Simulation summary

| crystal | symmetry | theory | remark | result | experiment |
|---|---|---|---|---|---|
| actinium mononitride | P6<sub>3</sub>mc | HSE | - | lattice thermal conductivity along a at 300 K by the Boltzmann equation in HSE06 31.67 W/(m K); lattice thermal conductivity along b at 300 K by the Boltzmann equation in HSE06 31.67 W/(m K); lattice thermal conductivity along c at 300 K by the Boltzmann equation in HSE06 40.79 W/(m K); free path beyond which half of the heat is carried at 300 K by the Boltzmann equation in HSE06 82.1 nm; mean lattice thermal conductivity with one isotope of each element at 300 K by the Boltzmann equation in HSE06 34.74 W/(m K); share of the heat-carrying phonons' scattering that is by four-phonon collisions at 300 K by the Boltzmann equation in HSE06 5.7 % | - |
| Ba<sub>2</sub>InTe<sub>5</sub>Y | Cmc2<sub>1</sub> | HSE | - | lattice thermal conductivity along a at 300 K by the Boltzmann equation in HSE06 1.70 W/(m K); lattice thermal conductivity along b at 300 K by the Boltzmann equation in HSE06 0.50 W/(m K); lattice thermal conductivity along c at 300 K by the Boltzmann equation in HSE06 0.70 W/(m K); free path beyond which half of the heat is carried at 300 K by the Boltzmann equation in HSE06 16.7 nm; mean lattice thermal conductivity with one isotope of each element at 300 K by the Boltzmann equation in HSE06 0.97 W/(m K); share of the heat-carrying phonons' scattering that is by four-phonon collisions at 300 K by the Boltzmann equation in HSE06 10.0 % | - |
| AgLuTe<sub>2</sub> | P3m1 | HSE | - | lattice thermal conductivity along a at 300 K by the Boltzmann equation in HSE06 1.01 W/(m K); lattice thermal conductivity along b at 300 K by the Boltzmann equation in HSE06 1.01 W/(m K); lattice thermal conductivity along c at 300 K by the Boltzmann equation in HSE06 0.69 W/(m K); free path beyond which half of the heat is carried at 300 K by the Boltzmann equation in HSE06 38.5 nm; mean lattice thermal conductivity with one isotope of each element at 300 K by the Boltzmann equation in HSE06 0.90 W/(m K); share of the heat-carrying phonons' scattering that is by four-phonon collisions at 300 K by the Boltzmann equation in HSE06 26.6 % | - |
| chalcopyrite magnesium silicon arsenide | - | HSE | - | lattice thermal conductivity along a at 300 K by the Boltzmann equation in HSE06 19.98 W/(m K); lattice thermal conductivity along b at 300 K by the Boltzmann equation in HSE06 19.98 W/(m K); lattice thermal conductivity along c at 300 K by the Boltzmann equation in HSE06 19.94 W/(m K); free path beyond which half of the heat is carried at 300 K by the Boltzmann equation in HSE06 228.5 nm; mean lattice thermal conductivity with one isotope of each element at 300 K by the Boltzmann equation in HSE06 20.20 W/(m K); share of the heat-carrying phonons' scattering that is by four-phonon collisions at 300 K by the Boltzmann equation in HSE06 11.0 % | - |
| α-lanthanum(III) sulfide | - | HSE | - | lattice thermal conductivity along a at 300 K by the Boltzmann equation in HSE06 2.18 W/(m K); lattice thermal conductivity along b at 300 K by the Boltzmann equation in HSE06 3.40 W/(m K); lattice thermal conductivity along c at 300 K by the Boltzmann equation in HSE06 1.71 W/(m K); free path beyond which half of the heat is carried at 300 K by the Boltzmann equation in HSE06 19.7 nm; mean lattice thermal conductivity with one isotope of each element at 300 K by the Boltzmann equation in HSE06 2.44 W/(m K); share of the heat-carrying phonons' scattering that is by four-phonon collisions at 300 K by the Boltzmann equation in HSE06 4.5 % | La2S3 (phase not stated): thermal conductivity = 2.3 W/(m K) (293 K); La2S3 (γ, Th3P4-defect structure, I-43d): thermal conductivity = 2.3 W/(m K) |
| As<sub>4</sub>BeSi<sub>2</sub>Zn | I-42m | HSE | - | lattice thermal conductivity along a at 300 K by the Boltzmann equation in HSE06 45.55 W/(m K); lattice thermal conductivity along b at 300 K by the Boltzmann equation in HSE06 45.55 W/(m K); lattice thermal conductivity along c at 300 K by the Boltzmann equation in HSE06 36.56 W/(m K); free path beyond which half of the heat is carried at 300 K by the Boltzmann equation in HSE06 438.6 nm; mean lattice thermal conductivity with one isotope of each element at 300 K by the Boltzmann equation in HSE06 44.89 W/(m K); share of the heat-carrying phonons' scattering that is by four-phonon collisions at 300 K by the Boltzmann equation in HSE06 8.0 % | - |
| ordered Mg<sub>0.75</sub>Cd<sub>0.25</sub>O | Pmn2<sub>1</sub> | HSE | - | lattice thermal conductivity along a at 300 K by the Boltzmann equation in HSE06 21.89 W/(m K); lattice thermal conductivity along b at 300 K by the Boltzmann equation in HSE06 20.47 W/(m K); lattice thermal conductivity along c at 300 K by the Boltzmann equation in HSE06 25.71 W/(m K); free path beyond which half of the heat is carried at 300 K by the Boltzmann equation in HSE06 245.6 nm; mean lattice thermal conductivity with one isotope of each element at 300 K by the Boltzmann equation in HSE06 23.59 W/(m K); share of the heat-carrying phonons' scattering that is by four-phonon collisions at 300 K by the Boltzmann equation in HSE06 5.1 % | - |
| CHf<sub>2</sub>N<sub>4</sub> | P-3m1 | HSE | - | lattice thermal conductivity along a at 300 K by the Boltzmann equation in HSE06 3.38 W/(m K); lattice thermal conductivity along b at 300 K by the Boltzmann equation in HSE06 3.38 W/(m K); lattice thermal conductivity along c at 300 K by the Boltzmann equation in HSE06 3.31 W/(m K); free path beyond which half of the heat is carried at 300 K by the Boltzmann equation in HSE06 8.5 nm; mean lattice thermal conductivity with one isotope of each element at 300 K by the Boltzmann equation in HSE06 3.36 W/(m K); share of the heat-carrying phonons' scattering that is by four-phonon collisions at 300 K by the Boltzmann equation in HSE06 23.4 % | - |
| PbTi2O6 | C2/m | HSE | - | lattice thermal conductivity along a at 300 K by the Boltzmann equation in HSE06 4.68 W/(m K); lattice thermal conductivity along b at 300 K by the Boltzmann equation in HSE06 6.79 W/(m K); lattice thermal conductivity along c at 300 K by the Boltzmann equation in HSE06 4.89 W/(m K); free path beyond which half of the heat is carried at 300 K by the Boltzmann equation in HSE06 17.4 nm; mean lattice thermal conductivity with one isotope of each element at 300 K by the Boltzmann equation in HSE06 5.42 W/(m K); share of the heat-carrying phonons' scattering that is by four-phonon collisions at 300 K by the Boltzmann equation in HSE06 6.7 % | - |
| gallium sesquitelluride | Cc | HSE | - | lattice thermal conductivity along a at 300 K by the Boltzmann equation in HSE06 3.17 W/(m K); lattice thermal conductivity along b at 300 K by the Boltzmann equation in HSE06 2.45 W/(m K); lattice thermal conductivity along c at 300 K by the Boltzmann equation in HSE06 3.47 W/(m K); free path beyond which half of the heat is carried at 300 K by the Boltzmann equation in HSE06 74.5 nm; mean lattice thermal conductivity with one isotope of each element at 300 K by the Boltzmann equation in HSE06 3.01 W/(m K); share of the heat-carrying phonons' scattering that is by four-phonon collisions at 300 K by the Boltzmann equation in HSE06 13.5 % | Ga2Te3 (F-43m): thermal conductivity = 0.013 W/(cm K); Ga2Te3 (sphalerite, F-43m): thermal conductivity = 1.4 W/(m K) (approximate) |
| Li2W2O7 | P-1 | HSE | - | lattice thermal conductivity along a at 300 K by the Boltzmann equation in HSE06 5.92 W/(m K); lattice thermal conductivity along b at 300 K by the Boltzmann equation in HSE06 3.07 W/(m K); lattice thermal conductivity along c at 300 K by the Boltzmann equation in HSE06 4.37 W/(m K); free path beyond which half of the heat is carried at 300 K by the Boltzmann equation in HSE06 50.6 nm; mean lattice thermal conductivity with one isotope of each element at 300 K by the Boltzmann equation in HSE06 4.49 W/(m K); share of the heat-carrying phonons' scattering that is by four-phonon collisions at 300 K by the Boltzmann equation in HSE06 7.2 % | - |
| La<sub>4</sub>Sn<sub>3</sub> | I-43d | HSE | without scattering by electrons; metallic, and in good metals electrons carry most of the heat; the lattice part leaves out scattering by electrons, so may be too high | lattice thermal conductivity along a at 300 K by the Boltzmann equation in HSE06 2.06 W/(m K); lattice thermal conductivity along b at 300 K by the Boltzmann equation in HSE06 2.06 W/(m K); lattice thermal conductivity along c at 300 K by the Boltzmann equation in HSE06 2.06 W/(m K); mean lattice thermal conductivity with one isotope of each element at 300 K by the Boltzmann equation in HSE06 2.08 W/(m K); lattice thermal conductivity in its best direction at 300 K by the Boltzmann equation in HSE06 2.06 W/(m K) | - |
| Mg<sub>2</sub>N<sub>3</sub>Ta | Cmc2<sub>1</sub> | HSE | - | lattice thermal conductivity along a at 300 K by the Boltzmann equation in HSE06 30.25 W/(m K); lattice thermal conductivity along b at 300 K by the Boltzmann equation in HSE06 31.19 W/(m K); lattice thermal conductivity along c at 300 K by the Boltzmann equation in HSE06 36.09 W/(m K); free path beyond which half of the heat is carried at 300 K by the Boltzmann equation in HSE06 182.0 nm; mean lattice thermal conductivity with one isotope of each element at 300 K by the Boltzmann equation in HSE06 33.18 W/(m K); share of the heat-carrying phonons' scattering that is by four-phonon collisions at 300 K by the Boltzmann equation in HSE06 2.1 % | - |
| Cu2Al2TeS3 | C2 | HSE | - | lattice thermal conductivity along a at 300 K by the Boltzmann equation in HSE06 4.98 W/(m K); lattice thermal conductivity along b at 300 K by the Boltzmann equation in HSE06 3.86 W/(m K); lattice thermal conductivity along c at 300 K by the Boltzmann equation in HSE06 4.72 W/(m K); free path beyond which half of the heat is carried at 300 K by the Boltzmann equation in HSE06 126.8 nm; mean lattice thermal conductivity with one isotope of each element at 300 K by the Boltzmann equation in HSE06 4.54 W/(m K); share of the heat-carrying phonons' scattering that is by four-phonon collisions at 300 K by the Boltzmann equation in HSE06 13.4 % | - |
| Ca<sub>5</sub>O<sub>6</sub>V | C2/m | HSE | without scattering by spins | lattice thermal conductivity along a at 300 K by the Boltzmann equation in HSE06 16.17 W/(m K); lattice thermal conductivity along b at 300 K by the Boltzmann equation in HSE06 15.58 W/(m K); lattice thermal conductivity along c at 300 K by the Boltzmann equation in HSE06 16.63 W/(m K); mean lattice thermal conductivity with one isotope of each element at 300 K by the Boltzmann equation in HSE06 16.08 W/(m K); lattice thermal conductivity in its best direction at 300 K by the Boltzmann equation in HSE06 17.19 W/(m K) | - |
| MgZn3O4 | P-43m | HSE | - | lattice thermal conductivity along a at 300 K by the Boltzmann equation in HSE06 37.59 W/(m K); lattice thermal conductivity along b at 300 K by the Boltzmann equation in HSE06 37.59 W/(m K); lattice thermal conductivity along c at 300 K by the Boltzmann equation in HSE06 37.59 W/(m K); free path beyond which half of the heat is carried at 300 K by the Boltzmann equation in HSE06 177.2 nm; mean lattice thermal conductivity with one isotope of each element at 300 K by the Boltzmann equation in HSE06 40.58 W/(m K); share of the heat-carrying phonons' scattering that is by four-phonon collisions at 300 K by the Boltzmann equation in HSE06 7.3 % | - |
| HfO<sub>4</sub>V | C2/m | HSE | without scattering by spins | lattice thermal conductivity along a at 300 K by the Boltzmann equation in HSE06 7.45 W/(m K); lattice thermal conductivity along b at 300 K by the Boltzmann equation in HSE06 10.41 W/(m K); lattice thermal conductivity along c at 300 K by the Boltzmann equation in HSE06 6.13 W/(m K); mean lattice thermal conductivity with one isotope of each element at 300 K by the Boltzmann equation in HSE06 7.85 W/(m K); lattice thermal conductivity in its best direction at 300 K by the Boltzmann equation in HSE06 10.41 W/(m K) | - |
| CaHgO<sub>2</sub> | R-3m | HSE | - | lattice thermal conductivity along a at 300 K by the Boltzmann equation in HSE06 11.64 W/(m K); lattice thermal conductivity along b at 300 K by the Boltzmann equation in HSE06 11.64 W/(m K); lattice thermal conductivity along c at 300 K by the Boltzmann equation in HSE06 18.42 W/(m K); free path beyond which half of the heat is carried at 300 K by the Boltzmann equation in HSE06 49.7 nm; mean lattice thermal conductivity with one isotope of each element at 300 K by the Boltzmann equation in HSE06 14.08 W/(m K); share of the heat-carrying phonons' scattering that is by four-phonon collisions at 300 K by the Boltzmann equation in HSE06 6.0 % | - |
| Cu<sub>2</sub>MgS<sub>3</sub>SeSi | Cm | HSE | - | lattice thermal conductivity along a at 300 K by the Boltzmann equation in HSE06 5.10 W/(m K); lattice thermal conductivity along b at 300 K by the Boltzmann equation in HSE06 5.21 W/(m K); lattice thermal conductivity along c at 300 K by the Boltzmann equation in HSE06 4.63 W/(m K); free path beyond which half of the heat is carried at 300 K by the Boltzmann equation in HSE06 130.6 nm; mean lattice thermal conductivity with one isotope of each element at 300 K by the Boltzmann equation in HSE06 4.97 W/(m K); share of the heat-carrying phonons' scattering that is by four-phonon collisions in HSE06 at 300 K 12.9 % | - |
| stannite Ag<sub>2</sub>CdGeSe<sub>4</sub> | - | HSE | - | lattice thermal conductivity along a at 300 K by the Boltzmann equation in HSE06 0.95 W/(m K); lattice thermal conductivity along b at 300 K by the Boltzmann equation in HSE06 0.95 W/(m K); lattice thermal conductivity along c at 300 K by the Boltzmann equation in HSE06 0.86 W/(m K); free path beyond which half of the heat is carried at 300 K by the Boltzmann equation in HSE06 34.1 nm; mean lattice thermal conductivity with one isotope of each element at 300 K by the Boltzmann equation in HSE06 0.93 W/(m K); share of the heat-carrying phonons' scattering that is by four-phonon collisions at 300 K by the Boltzmann equation in HSE06 30.1 % | - |
| AgHg2AlS4 | I-42m | HSE | - | lattice thermal conductivity along a at 300 K by the Boltzmann equation in HSE06 0.90 W/(m K); lattice thermal conductivity along b at 300 K by the Boltzmann equation in HSE06 0.90 W/(m K); lattice thermal conductivity along c at 300 K by the Boltzmann equation in HSE06 0.77 W/(m K); free path beyond which half of the heat is carried at 300 K by the Boltzmann equation in HSE06 62.2 nm; mean lattice thermal conductivity with one isotope of each element at 300 K by the Boltzmann equation in HSE06 0.86 W/(m K); share of the heat-carrying phonons' scattering that is by four-phonon collisions at 300 K by the Boltzmann equation in HSE06 34.2 % | - |
| MgGa2SiN4 | I-42m | HSE | - | lattice thermal conductivity along a at 300 K by the Boltzmann equation in HSE06 90.14 W/(m K); lattice thermal conductivity along b at 300 K by the Boltzmann equation in HSE06 90.14 W/(m K); lattice thermal conductivity along c at 300 K by the Boltzmann equation in HSE06 81.98 W/(m K); free path beyond which half of the heat is carried at 300 K by the Boltzmann equation in HSE06 284.7 nm; mean lattice thermal conductivity with one isotope of each element at 300 K by the Boltzmann equation in HSE06 93.40 W/(m K); share of the heat-carrying phonons' scattering that is by four-phonon collisions at 300 K by the Boltzmann equation in HSE06 2.0 % | - |
| CsCuHfTe<sub>3</sub> | P2<sub>1</sub>/m | HSE | - | lattice thermal conductivity along a at 300 K by the Boltzmann equation in HSE06 0.38 W/(m K); lattice thermal conductivity along b at 300 K by the Boltzmann equation in HSE06 1.16 W/(m K); lattice thermal conductivity along c at 300 K by the Boltzmann equation in HSE06 0.41 W/(m K); free path beyond which half of the heat is carried at 300 K by the Boltzmann equation in HSE06 10.0 nm; mean lattice thermal conductivity with one isotope of each element at 300 K by the Boltzmann equation in HSE06 0.70 W/(m K); share of the heat-carrying phonons' scattering that is by four-phonon collisions at 300 K by the Boltzmann equation in HSE06 18.4 % | - |
| MgO<sub>4</sub>SnZn | Imma | HSE | - | lattice thermal conductivity along a at 300 K by the Boltzmann equation in HSE06 17.34 W/(m K); lattice thermal conductivity along b at 300 K by the Boltzmann equation in HSE06 23.07 W/(m K); lattice thermal conductivity along c at 300 K by the Boltzmann equation in HSE06 16.54 W/(m K); free path beyond which half of the heat is carried at 300 K by the Boltzmann equation in HSE06 122.7 nm; mean lattice thermal conductivity with one isotope of each element at 300 K by the Boltzmann equation in HSE06 19.57 W/(m K); share of the heat-carrying phonons' scattering that is by four-phonon collisions at 300 K by the Boltzmann equation in HSE06 3.3 % | - |